Simulation summary

When hydrogen interstitial near the interface between orthorhombic Hf<sub>0.5</sub>Zr<sub>0.5</sub>O<sub>2</sub>(100) and amorphous Al<sub>2</sub>O<sub>3</sub> (0.2 Å into the orthorhombic Hf0.5Zr0.5O2 from interface 2, bonded to 1 O at charge +1, bonded to 1 Al at charge -1) is calculated with HSE06 hybrid DFT (remark: one site in one model; the H stays a proton, with its electrons on the stack's own atoms; this method missed its lab check), the a<sub>iso</sub> (91Zr, atom with the most spin, q = 0) is -237.6 MHz.